Formula, Symmetry, Functional, Product of resistivity and electron mean free path along the least favourable axis [×10⁻¹⁶ Ω m²]
TiGaAl2, P4/mmm, r²SCAN, 9.82